r2SCAN+rVV10 run on R-3m PtCoO2(0001) on Pnma NdRhO3(011) finished: d_min (film–substrate) = 2.00 Å, interface dipole = 0.84 eV
r2SCAN+rVV10 run on cubic scandium trialuminide (110)/tetragonal AlGaAs2(100) [zincblende (110)] finished: d_min (film–substrate) = 2.61 Å, interface dipole = -1.26 eV